Within HSE06, CaNO2Sb (space group No. 46) is found to have an effective mass of electrons of 0.39 m_0.